First-principles data

FeO9Se3 (space group #9) by r2SCAN+U → mean Bader effective charge QB of Fe 1.61 e, mean Bader effective charge QB of Se 2.64 e, mean Bader effective charge QB of O -1.06 e